First-principles data

We ran PBE+D3(BJ) on SbAsF6 [Pm] and found that its calculated band gap is 4.71 eV.
We ran DFT (LDA) on GeSi4C5 [I-4m2] and found that its calculated band gap is 1.37 eV.
We ran revPBE on GeSiO4 [No. 65] (-1.2% uniaxial strain along [001]) and found that its calculated band gap is 3.33 eV.
When TaNb3As2P2 [No. 25] (-1.2% uniaxial strain along [001]) is calculated with AM05, the calculated band gap is 0.00 eV.
When KNaGa2O4 [No. 12] is calculated with HSE06@PBE, the calculated band gap is 4.67 eV.
When LiBGeO4 [I-4] is calculated with DFT (LDA), the calculated band gap is 4.39 eV.
We ran DFT-PBEsol on HgGeBi2 [No. 156] (on the lattice of HgSiBi2) and found that its calculated band gap is 0.00 eV.
When PbBeS2 [P-6m2] is calculated with DFT-PBE, the calculated band gap is 1.01 eV.